{"compound": "TiVCSi", "space_group": "R3m", "system": "at 6 GPa", "method": "PET-MAD-S 1.6 (machine-learned potential)", "volume [Å³ per atom]": 11.7}
{"compound": "K2ZnHgBr6", "space_group": "P4/mmm", "system": "at 4.5 GPa", "method": "PET-OMAD-S (machine-learned potential)", "volume [Å³ per atom]": 27.4}
{"compound": "Y₄Sc₂InGaN₈", "space_group": "Pm", "method": "GGA-PBE", "effective mass of electrons [mₑ]": 0.33}
{"compound": "Ga₂AlP₃", "space_group": "I4̄m2", "system": "at 8 GPa", "method": "GW (G₀W₀@PBE)", "calculated VBM–CBM gap [eV]": 2.12}
{"compound": "TaWS₄", "system": "atomically thin sheet", "method": "optB88-vdW", "remark": "without LO-TO splitting", "highest Γ-point phonon frequency [cm⁻¹]": 394}
{"compound": "MnFe₂Ni₉", "space_group": "P3̄m1", "method": "MEAM (force field)", "bulk modulus B0 [GPa]": 182}
{"compound": "La₂PbSnO₆", "space_group": "R3̄", "method": "MACE-MPA-0+D3(BJ) (machine-learned potential)", "heat of formation [eV/atom]": -2.60}
{"compound": "VWO₄", "space_group": "Cmmm", "method": "GGA-PBEsol", "remark": "not the ground state; doubtful", "largest local magnetic moment (spin contribution) [μB]": 1.312}
{"compound": "Sr₂LaTaO₆", "space_group": "Pmm2", "method": "SevenNet-0 (machine-learned potential)", "heat of formation [eV/atom]": -3.02}
{"compound": "Co₂Ni₃Cu₂", "space_group": "R3m", "system": "-3% biaxial strain in the (0001) plane", "method": "AM05", "DOS near EF (about ±0.2 eV) [states/eV per atom]": 0.979, "degree of spin polarisation around EF [%]": -62.63, "largest local magnetic moment (spin contribution) [μB]": 1.678}
{"compound": "WAlN₂", "space_group": "P3m1", "system": "-1.2% biaxial strain in the (0001) plane", "method": "AM05", "DOS near EF (about ±0.2 eV) [states/eV per atom]": 0.647, "Fermi velocity averaged over the Fermi surface [10⁵ m/s]": 2.495, "energy relative to the unstrained structure [meV/atom]": 4.828, "half-trace of the in-plane stress tensor (compression negative) [GPa]": -5.850}
{"compound": "CrSSe", "space_group": "P3m1", "system": "+1% biaxial strain in the (0001) plane", "method": "rev-vdW-DF2", "DOS near EF (about ±0.4 eV) [states/eV per atom]": 0.598, "degree of spin polarisation around EF [%]": 75.18, "largest local magnetic moment (spin contribution) [μB]": 2.441, "energy relative to the unstrained structure [meV/atom]": 1.362, "half-trace of the in-plane stress tensor (compression negative) [GPa]": 1.288}
{"compound": "ZnS", "space_group": "P6₃/mmc", "method": "GGA-PBEsol", "theoretical density [g/cc]": 5.046, "average distance from each atom to its closest neighbor [angstrom]": 2.521, "a-axis lattice constant [angstrom]": 3.567, "c [angstrom]": 5.818, "shortest Zn nearest-neighbor distance [angstrom]": 2.521, "experiment": "ZnS (phase not stated): density = 3980 kg/m³ (298 K)"}
{"compound": "GaAlN2", "space_group": "P3m1", "system": "+2% uniaxial strain along [0001], other dimensions held", "method": "HSE06@PBE", "calculated VBM–CBM gap [eV]": 3.85}
{"compound": "LaLuO3", "space_group": "P21/m", "method": "MACE-MPA-0+D3(BJ) (machine-learned potential)", "lowest optical-branch frequency at the BZ center (negative for an imaginary mode) [cm⁻¹]": 75.08}
{"compound": "Ni₅CuAl₆", "space_group": "Cmmm", "method": "GGA-PBEsol", "largest Cu–ligand distance in the first coordination shell [angstrom]": 2.520}